Computed values

Within MACE-MPA-0 (machine-learned potential), Ca4MgAg (P4/mmm) is found to have a bulk modulus of 22 GPa.

Within r²SCAN, Lu2TiNbGe2 (P-4m2) is found to have a formation energy of -0.76 eV/atom.